First-principles data

formula; case; functional; remark; per-molecule reaction energy ΔEr (from the uncoated surface and gaseous reactant, ΔEr < 0 favorable) [eV]; work function of the bare surface [eV]
bare RuAl(110); ordered monolayer of the carboxylic acid C9H18O2 (R-COOH → RCOO* + ½ H2, R = octyl), 3.19 molecules per nm², 2 per cell; BEEF-vdW on rev-vdW-DF2 geometries; "not checked against measurements; r2SCAN+rVV10's magnetism here may be an artefact"; -1.57; 4.91